formula; space group; observed; theory; result
trigonal lead indium plutonium chloride (PbInPuCl6); #163; -; r2SCAN+rVV10 shifted to the HSE06 gap; "refractive index at 589 nm (across c) 1.88; refractive index at 589 nm (along c) 1.83"
orthorhombic cadmium zinc selenide (CdZn3Se4); #38; -; r2SCAN+rVV10 shifted to the HSE06 gap; "refractive index at 589 nm (along a) 2.75; refractive index at 589 nm (along b) 2.76; refractive index at 589 nm (along c) 2.74"
triclinic AuO(OH); #2; -; r2SCAN shifted to the HSE06 gap; "refractive index at 589 nm (at 12° from b) 2.18; refractive index at 589 nm (at 25° from a) 2.33; refractive index at 589 nm (at 17° from c) 2.56"
monoclinic Bi2SeCl2; #12; -; r2SCAN+rVV10 shifted to the HSE06 gap; "refractive index at 589 nm (along a) 3.15; refractive index at 589 nm (perpendicular to the ab plane) 3.46; refractive index at 589 nm (along b) 3.72"
tetragonal lanthanum gallium oxide (LaGaO3); #127; -; r2SCAN shifted to the HSE06 gap; "refractive index at 589 nm (across c) 2.11; refractive index at 589 nm (along c) 2.15"
triclinic Cr4OF11; #1; -; r2SCAN+U shifted to the HSE06 gap; "refractive index at 589 nm (at 55° from b) 1.68; refractive index at 589 nm (at 38° from c) 1.68; refractive index at 589 nm (at 43° from b) 2.14"
monoclinic cesium yttrium bismuth selenide (Cs3Y2BiSe6); #12; -; r2SCAN shifted to the HSE06 gap + SOC; "refractive index at 589 nm (perpendicular to the ab plane) 2.61; refractive index at 589 nm (along b) 2.84; refractive index at 589 nm (along a) 2.84"
rhombohedral NaCoAsO4; #148; -; r2SCAN+U shifted to the HSE06 gap; "refractive index at 589 nm (across c) 1.75; refractive index at 589 nm (along c) 1.73"
monoclinic potassium lanthanum cerium telluride (K3La2CeTe6); #12; -; r2SCAN+rVV10 shifted to the HSE06 gap; "refractive index at 589 nm (perpendicular to the ab plane) 2.26; refractive index at 589 nm (along b) 2.42; refractive index at 589 nm (along a) 2.42"
trigonal calcium chromium hydride (Ca3Cr2H12); #164; -; r2SCAN shifted to the HSE06 gap; "refractive index at 589 nm (across c) 2.04; refractive index at 589 nm (along c) 2.05"
C13H16O3Si; Cc; -; r2SCAN+rVV10 shifted to the HSE06 gap; "refractive index at 589 nm (at 3° from c) 1.63; refractive index at 589 nm (along b) 1.80; refractive index at 589 nm (nearly perpendicular to the bc plane) 1.91"
Pb3O2(OH)Cl; Pmc21; -; r2SCAN+rVV10 shifted to the HSE06 gap; "refractive index at 589 nm (along a) 2.29; refractive index at 589 nm (along b) 2.34; refractive index at 589 nm (along c) 2.33"
monoclinic TlP2IO8; #12; -; r2SCAN shifted to the HSE06 gap + SOC; "refractive index at 589 nm (at 31° from a) 2.01; refractive index at 589 nm (along b) 2.13; refractive index at 589 nm (at 26° from c) 2.17"
monoclinic Rb2UTe2Se; #12; -; r2SCAN+rVV10 shifted to the HSE06 gap; "refractive index at 589 nm (along b) 1.75; refractive index at 589 nm (perpendicular to the ab plane) 2.27; refractive index at 589 nm (along a) 6.41"
monoclinic thallium bismuth chloride (TlBiCl4); #15; -; r2SCAN shifted to the HSE06 gap + SOC; "refractive index at 589 nm (at 10° from c) 2.10; refractive index at 589 nm (at 25° from a) 2.17; refractive index at 589 nm (along b) 2.24"
monoclinic potassium bismuth neptunium sulfide (K2BiNpS4); #10; -; r2SCAN+rVV10 shifted to the HSE06 gap; "refractive index at 589 nm (perpendicular to the ab plane) 2.49; refractive index at 589 nm (along a) 2.71; refractive index at 589 nm (along b) 2.95"
trigonal palladium vanadium sulfide (Pd3V2S8); #164; -; r2SCAN+rVV10 shifted to the HSE06 gap; "refractive index at 589 nm (across c) 3.36; refractive index at 589 nm (along c) 4.46"
monoclinic B8O; #12; -; r2SCAN shifted to the HSE06 gap; "refractive index at 589 nm (at 38° from c) 2.57; refractive index at 589 nm (along b) 2.60; refractive index at 589 nm (at 36° from a) 2.60"
AuF2; I4/mcm; -; r2SCAN shifted to the HSE06 gap; "refractive index at 589 nm (across c) 2.90; refractive index at 589 nm (along c) 3.48"
monoclinic barium platinum phosphide (BaPt2P3); #14; -; r2SCAN shifted to the HSE06 gap; "refractive index at 589 nm (at 4° from a) 3.37; refractive index at 589 nm (nearly perpendicular to the ab plane) 3.58; refractive index at 589 nm (along b) 3.60"
C26H48N2O4; P-1; -; r2SCAN+rVV10 shifted to the HSE06 gap; "refractive index at 589 nm (at 29° from c) 1.54; refractive index at 589 nm (at 51° from b) 1.63; refractive index at 589 nm (at 39° from a) 1.67"
SrZnF4; P21/c; SrZnF4 (I41/a): refractive index = 1.455 (at 589 nm, in the basal plane); r2SCAN shifted to the HSE06 gap; "refractive index at 589 nm (nearly perpendicular to the bc plane) 1.47; refractive index at 589 nm (along b) 1.49; refractive index at 589 nm (at 6° from c) 1.49"
monoclinic barium beryllium manganese fluoride (BaBe2MnF8); #12; -; r2SCAN+U shifted to the HSE06 gap; "refractive index at 589 nm (along a) 1.42; refractive index at 589 nm (along b) 1.42; refractive index at 589 nm (perpendicular to the ab plane) 1.43"
trigonal Fe2PdBr6Cl2; #147; -; r2SCAN+U+rVV10 shifted to the HSE06 gap; "refractive index at 589 nm (across c) 2.70; refractive index at 589 nm (along c) 2.54"
monoclinic strontium platinum sulfide (SrPt2S4); #11; -; r2SCAN shifted to the HSE06 gap; "refractive index at 589 nm (nearly perpendicular to the ab plane) 3.03; refractive index at 589 nm (along b) 3.20; refractive index at 589 nm (at 7° from a) 3.42"
monoclinic zinc beryllium telluride (ZnBeTe2); #8; -; r2SCAN+rVV10 shifted to the HSE06 gap; "refractive index at 589 nm (along b) 2.82; refractive index at 589 nm (at 20° from c) 2.84; refractive index at 589 nm (at 48° from a) 2.87"
triclinic C12H26Cl2N6O12Pd; #2; -; r2SCAN+rVV10 shifted to the HSE06 gap; "refractive index at 589 nm (at 15° from c) 1.64; refractive index at 589 nm (at 28° from a) 1.65; refractive index at 589 nm (at 46° from b) 1.75"
triclinic V7(PO4)6; #2; -; r2SCAN+U shifted to the HSE06 gap; "refractive index at 589 nm (at 4° from b) 1.15; refractive index at 589 nm (at 11° from a) 1.56; refractive index at 589 nm (nearly perpendicular to the ab plane) 1.74"
Tl2HgGeSe4; I-42m; -; r2SCAN+rVV10 shifted to the HSE06 gap; "refractive index at 589 nm (across c) 3.84; refractive index at 589 nm (along c) 3.79"
triclinic C10H14B2CdCl4N2O4; #2; -; r2SCAN+rVV10 shifted to the HSE06 gap; "refractive index at 589 nm (at 26° from a) 1.62; refractive index at 589 nm (at 30° from c) 1.87; refractive index at 589 nm (at 26° from b) 1.89"
triclinic C10H20N2O2; #2; -; r2SCAN+rVV10 shifted to the HSE06 gap; "refractive index at 589 nm (at 47° from a) 1.52; refractive index at 589 nm (at 38° from c) 1.62; refractive index at 589 nm (at 33° from b) 1.65"
triclinic AgAuHF6; #1; -; r2SCAN shifted to the HSE06 gap; "refractive index at 589 nm (at 51° from b) 1.68; refractive index at 589 nm (at 44° from a) 1.89; refractive index at 589 nm (at 46° from c) 2.08"